DFT results

clean Ru(0001) vs. amorphous SiO$_2$ with 4.1 OH/nm², initial uptake of pentakis(dimethylamido)tantalum after the inhibitor acetic acid (100 Pa; a layer with a one-molecule gap in each cell wherever it stays), precursor at 10 Pa / transition-state theory on optB88-vdW//r²SCAN+rVV10 (no better than guessing on published processes) (remark: r2SCAN+rVV10 missed its lab check on sticking probabilities; first steps on ideal surfaces, not a film's selectivity; one patch of a glass that a learned potential made; the slab has a lower form; this approach missed its lab check on selectivity; uptake on Ru(0001) is rough; uptake on SiO2 is rough) / log10(R_Ru(0001)/R_SiO$_2$) for uptake at 150 °C -23.5